Calculated properties

crystal	space group	theory	bulk modulus [GPa]
NaLiTiO3 (sodium lithium titanium oxide)	C2/m	r²SCAN	116
Li4BeZnGe2	R3m	r²SCAN	59
BaCuAuO4 (barium copper gold oxide)	C2/m	r²SCAN	64
C1 Ca1 N2 Si2	Cc	r²SCAN	193